Calculations on Ag2ZnCl4 [Fd-3m, No. 227] (ion: Ag, by: vacancy, directions: 3) with r2SCAN+rVV10 (on a learned potential's structures, which DFT didn't relax again where its forces were small, with any size correction from that potential's own relaxations) yield a migration barrier E_m for 3D Ag diffusion by the vacancy mechanism of 0.17 eV.